First-principles data

## Fe3Pt5 [Pm], on the lattice of Fe3Co5
DFT (PBEsol) results
mean nearest-neighbour (NN) spacing: 2.313 Å
mean first-shell distance at the Pt site: 2.546 Å